DFT results

Formula; Space group; System; Functional; Remark; Result; measured
MnSi8As7S8; P1; -; r²SCAN+rVV10; -; V/N 22.5 Å3/atom; -
Mg3MoN4; #31; -; HSE06 hybrid DFT; -; net magnetic moment μ 0.00 Bohr magnetons per atom; -
Pd15SnB8; Cm; -; r2SCAN meta-GGA; -; enthalpy of formation -0.19 eV per atom; -
O9RaSi4; #150; -; a search for hops corrected in HSE06 (with a learned potential, which alone relaxed some or all structures); -; HSE06-calculated migration energy E_m of Cu_i along the easiest route 1.531 eV; -
melilite-type Ba2Ge2O7Zn; -; -; HSE06 hybrid DFT; -; calculated band gap E_g 5.07 eV; -
NbFeSb; F-43m; -; r²SCANh; -; V/N 17.1 Å3/atom; -
O9Ta2Zn4; #165; -; HSE06 hybrid DFT; -; "calculated E_g (direct) 4.90 eV; calculated band gap in the presence of spin-orbit coupling 4.80 eV; mass density 7.73 g/cm³; energy above the convex hull of competing phases 49 meV atom⁻¹"; -
La5Nb2O12; #12; -; r2SCAN meta-GGA; -; net magnetic moment μ 0.00 Bohr magnetons per atom; -
Ho3O7Ta; #20; -; HSE06 with spin-orbit coupling where it matters, at 300 K; without spin-orbit coupling; conduction-band DOS effective mass from HSE06 1.51 mₑ; -
C4Nb3Zr; #166; -; r²SCAN+rVV10; -; "G 208 GPa; Young modulus 506 GPa"; -
Cr2NbO6; #136; -; r²SCAN+U; -; "largest local moment 2.15 μ_B; saturation magnetic polarisation J_s 0.62 T; unsigned degree of spin polarisation at E_F 100 %; E(lowest non-FM order) − E(FM) 37 meV per magnetic atom"; -
Tl; P63/mmc; (11-22) surface; r²SCAN+rVV10; -; E_surf 0.54 J m-2; Tl (phase not stated): mean surface energy = 0.56 J/m² (553 K)